DFT results

We ran r2SCAN meta-GGA on rhombohedral La3 O14 Y1 Zr4 (space group R-3m) and found that its band-gap shift per unit pressure is -6.4 meV/GPa, its calculated band gap volume deformation potential is 1.10 eV, its calculated hydrostatic deformation potential of the lowest direct gap (dE/d ln V) is 1.10 eV and its bulk modulus B is 171 GPa.
When Rb2CoCl4 (space group Pnma) is calculated with r2SCAN+U+rVV10, the band-gap shift per unit pressure is -68.2 meV/GPa, the calculated band gap volume deformation potential is 1.10 eV, the calculated hydrostatic deformation potential of the lowest direct gap (dE/d ln V) is 1.00 eV, the logarithmic volume derivative of the magnetic moment is 0.00 and the bulk modulus B is 16.1 GPa.
When orthorhombic La1 Se3 V1 (space group Pnma) is calculated with r2SCAN meta-GGA, the band-gap shift per unit pressure is 8.2 meV/GPa, the calculated band gap volume deformation potential is -0.62 eV, the calculated hydrostatic deformation potential of the lowest direct gap (dE/d ln V) is 0.09 eV, the logarithmic volume derivative of the magnetic moment is 0.42 and the bulk modulus B is 75.9 GPa.
We ran r2SCAN meta-GGA on Ruddlesden-Popper Sr2ZrO4 (space group I4/mmm) and found that its band-gap shift per unit pressure is 12.7 meV/GPa, its calculated band gap volume deformation potential is -1.64 eV, its calculated hydrostatic deformation potential of the lowest direct gap (dE/d ln V) is -0.43 eV and its bulk modulus B is 129 GPa.
When K2B12F12 (space group C2/c) is calculated with r2SCAN meta-GGA, the band-gap shift per unit pressure is 0.2 meV/GPa, the calculated band gap volume deformation potential is 0.00 eV, the calculated hydrostatic deformation potential of the lowest direct gap (dE/d ln V) is -0.04 eV and the bulk modulus B is 15.4 GPa.
When MgMn3TiO8 (space group C2/m) is calculated with r2SCAN+U, the band-gap shift per unit pressure is -64.4 meV/GPa, the calculated band gap volume deformation potential is 6.00 eV, the calculated hydrostatic deformation potential of the lowest direct gap (dE/d ln V) is 6.05 eV, the logarithmic volume derivative of the magnetic moment is 0.26 and the bulk modulus B is 93.2 GPa.
When monoclinic Cl5 Cs3 Ni1 (space group C2/m) is calculated with r2SCAN+U+rVV10, the band-gap shift per unit pressure is -68.3 meV/GPa, the calculated band gap volume deformation potential is 1.11 eV, the calculated hydrostatic deformation potential of the lowest direct gap (dE/d ln V) is 1.13 eV, the logarithmic volume derivative of the magnetic moment is -0.01 and the bulk modulus B is 16.2 GPa.
We ran r2SCAN+rVV10 on triclinic C14H28MnN6O4S2 (space group P-1) and found that its band-gap shift per unit pressure is -114 meV/GPa, its calculated band gap volume deformation potential is 1.58 eV, its calculated hydrostatic deformation potential of the lowest direct gap (dE/d ln V) is 2.31 eV, its logarithmic volume derivative of the magnetic moment is -0.01 and its bulk modulus B is 13.9 GPa.
We ran r2SCAN meta-GGA on BaCrO4 (space group P21/c) and found that its band-gap shift per unit pressure is -4.0 meV/GPa, its calculated band gap volume deformation potential is 0.21 eV, its calculated hydrostatic deformation potential of the lowest direct gap (dE/d ln V) is 0.00 eV and its bulk modulus B is 52.3 GPa. Experimentally, BaCrO4 (Pnma) has a bulk modulus of 53 GPa.
When monoclinic Sr2As2O7 (strontium pyroarsenate) (space group C2/m) is calculated with r2SCAN meta-GGA, the band-gap shift per unit pressure is 49.5 meV/GPa, the calculated band gap volume deformation potential is -3.59 eV, the calculated hydrostatic deformation potential of the lowest direct gap (dE/d ln V) is -4.03 eV and the bulk modulus B is 72.6 GPa.
When trigonal Ag1 La1 O8 Se2 (space group P-3m1) is calculated with r2SCAN meta-GGA, the band-gap shift per unit pressure is -37.4 meV/GPa, the calculated band gap volume deformation potential is 1.89 eV, the calculated hydrostatic deformation potential of the lowest direct gap (dE/d ln V) is 1.89 eV and the bulk modulus B is 50.6 GPa.
We ran r2SCAN+rVV10 on Rb2PbCl6 (space group Fm-3m) and found that its band-gap shift per unit pressure is -105 meV/GPa, its calculated band gap volume deformation potential is 1.88 eV, its calculated hydrostatic deformation potential of the lowest direct gap (dE/d ln V) is 1.88 eV and its bulk modulus B is 18.0 GPa.
When monoclinic C4H21NO6 (space group P2_1/m) is calculated with r2SCAN+rVV10, the band-gap shift per unit pressure is 157 meV/GPa, the calculated band gap volume deformation potential is -2.41 eV, the calculated hydrostatic deformation potential of the lowest direct gap (dE/d ln V) is -2.90 eV and the bulk modulus B is 15.3 GPa.
When LaCuSnSe3 (space group P21/m) is calculated with r2SCAN+rVV10, the band-gap shift per unit pressure is -91.6 meV/GPa, the calculated band gap volume deformation potential is 3.56 eV and the bulk modulus B is 38.9 GPa.
We ran r2SCAN+U on monoclinic Mn1 O6 Se2 Sr1 (space group P2_1/c) and found that its band-gap shift per unit pressure is -30.0 meV/GPa, its calculated band gap volume deformation potential is 1.04 eV, its calculated hydrostatic deformation potential of the lowest direct gap (dE/d ln V) is 0.85 eV, its logarithmic volume derivative of the magnetic moment is 0.03 and its bulk modulus B is 34.7 GPa.
We ran r2SCAN+rVV10 on monoclinic Al1 K3 Se3 (space group P2_1/c) and found that its band-gap shift per unit pressure is 171 meV/GPa, its calculated band gap volume deformation potential is -3.50 eV, its calculated hydrostatic deformation potential of the lowest direct gap (dE/d ln V) is -3.75 eV and its bulk modulus B is 20.4 GPa.